Simulation summary

At the HSE level, the (110) surface plane of Pt3Sb2 (Ibam) (film thickness 11.1 Å) shows a calculated energy gap of 0.00 eV.

According to HSE, ordered Zn0.5Mg0.25Cd0.25S0.75Se0.25 (Pm) has a calculated energy gap of 2.77 eV.

At the HISS+SOC level, the (100) surface of Ti2Pt2Pd (P4/mbm) (10.9 Å film) shows a calculated energy gap of 0.00 eV.

At the rev-vdW-DF2 level, Ge6Se5S (Imm2) shows a calculated energy gap of 0.00 eV.

According to r²SCAN, the (0001) surface plane of C40 tantalum digermanide (P6422) (film thickness 11.2 Å) has a calculated energy gap of 0.00 eV. In experiments on bulk TaGe2 (C40, P6222), the band gap is 0 eV (a metal, no gap).

According to HSE, the (010) surface plane of ordered Mg0.5Zn0.5S0.75Te0.25 (Cm) (film thickness 6.0 Å) has a calculated energy gap of 3.37 eV.

At the HSE level, a film with its surfaces parallel to the (110) planes of Hf2RhZn (approx. thickness 9 Å, Ir instead of the outermost Rh) shows a calculated energy gap of 0.00 eV.

According to DFT-LDA, the (010) surface plane of ordered Hg0.25Zn0.75S0.25Se0.75 (Cm) (film thickness 6.0 Å) has a calculated energy gap of 1.49 eV.